Simulation summary

tetragonal ordered FeAl0.25Ga0.75Ge in I4mm, No. 107 / DFT-LDA (remark: doubtful: it includes the strain energy of another functional's geometry) / formation energy per atom: -0.26 eV atom⁻¹